Computed values

| crystal | symmetry | system | theory | remark | result | observed |
|---|---|---|---|---|---|---|
| W | Im-3m | (12 5 5) surface, unreconstructed, vicinal to (211) | RPBE on rescaled PBEsol geometries | not checked against measurements | work function 4.06 eV | - |
| Co(20-21) surface | P63/mmc | unreconstructed, terrace ending in a close pair of planes, vicinal to (10-10), second lowest-energy edge termination in PBEsol, whose least coordinated atom is Co with 6 neighbours | r2SCAN+rVV10 on rescaled PBEsol geometries | not checked against measurements | work function 4.38 eV | Co (phase not stated): work function = 5 eV (clean surface in vacuum) |
| Rh | Fm-3m | cleavage through a sheet of W on Rh sites in the (111) plane, 4.0 W per nm² or 1 per 4 primitive cells of the plane, neutral cell, cut between atomic planes 2.19 Å apart, with W on the relaxed surface after cleaving | DFT (r2SCAN) | r2SCAN probably overstates the clean faces' magnetism | work function (of the face with W) 5.19 eV | - |
| Ni | Fm-3m | (5 -1 1) surface, unreconstructed, vicinal to (100) | LDA on rescaled PBEsol geometries | not checked against measurements | work function 5.17 eV | - |
| Cu(100) with 25% of its top-layer atoms replaced by Bi | - | - | DFT-PBEsol | the added element's arrangement is assumed | work function 4.13 eV | - |
| TiN | Fm-3m | cleavage through a sheet of P on N sites in the (100) plane, 2.79 P per nm² or 1 per 4 primitive cells of the plane, neutral cell, cut between atomic planes 2.12 Å apart, with Ti and N outermost on both sides, with P on the relaxed surface after cleaving | DFT (r2SCAN) | - | work function (of the face with P) 4.10 eV | - |
| Ir(110) surface | Fm-3m | 16.3 Å slab, relaxed in the 1×1 cell, cut between atomic planes 1.36 Å apart | DFT (r2SCAN) | r2SCAN probably overstates the clean faces' magnetism | work function 4.96 eV | Ir (phase not stated): work function = 5.42 eV ((110) face, recommended literature value) |
| BAs | F-43m | (111) surface, 19.3 Å slab, cut between atomic planes 2.07 Å apart, with B outermost on one side and As on the other, reconstructed in a cell of 3.38 × 5.86 Å | DFT (r2SCAN) | may depend on the slab's thickness | work function (on the side cut with B outermost) 5.86 eV; work function (on the side cut with As outermost) 5.39 eV | - |